| compound | space group | case | method | result |
|---|---|---|---|---|
| Nb3Rh | Pm-3n | Zr substituting for Nb, 1 in 24 | DFT (r2SCAN) | electronic DOS in a window of about ±0.4 eV centered on the Fermi energy 0.786 states/eV per atom |
| In4Ga2PAs5 | Pm | Ge substituting for Ga (site 1 of 2), 12.5% Ge | hybrid DFT (HSE06) | calculated largest gap near E_F 0.453 eV; calculated HOMO-LUMO gap 0.000 eV |
| ordered Ta₀.₅Nb₁.₅Ru | #38 | - | vdW-DF3-opt2 | mixing enthalpy with respect to I4/mmm Ta₂Ru and I4/mmm Nb₂Ru -1.927 meV per atom |
| ordered Mg₀.₅Hg₀.₅Te | #31 | - | DFT-PBEsol | unit-cell edge length a 4.604 Å; unit cell dimension b 9.136 Å; unit cell dimension c 6.463 Å; D_calc 5.864 g/cc; mean nearest-neighbour distance 2.796 Å; average bond length from Hg to its 4 closest atoms 2.822 Å |
| bismuth manganese nickel oxide (Bi₂MnNiO₆) | #14 | neutral Ni vacancy, supercell size: 40 atoms | DFT-PBEsol | total magnetic moment per cell 16 μ_B; maximum local spin moment 2.424 μ_B |
| niobium ruthenium boride (Nb₃Ru₅B₂) | #127 | neutral Ru vacancy (4-fold site), supercell size: 40 atoms, reference: pure elements | DFT (r2SCAN) | ΔE_f 2.84 eV |
| intermetallic Sc₄Pt₂AuAg | #166 | neutral Pt on the Au site, supercell size: 32 atoms, reference: pure elements | SevenNet-0 (machine-learned potential) | ΔE_f -0.84 eV |
| iridium silicide (Ir₂Si) | #62 | (001) surface, thickness t = 7.6 Å | N12 | surface formation energy 2.36 J/m² |